First-principles data

Task: estimate the RPBE ΔSCF on r2SCAN+rVV10 geometries result for a surface Ru atom (bonded to H, 6 Al and 4 Ru, and to C of the adsorbate; 0.1 Å above the adsorbate-free surface's top heavy atom) beside intact adsorbed HCHO on clean RuAl(110) slab (1.00 nm⁻² coverage) (remark: its lab check passed, but had no case like this).
Answer: Ru 3d5/2 binding energy shift relative to the substrate peak 0.20 eV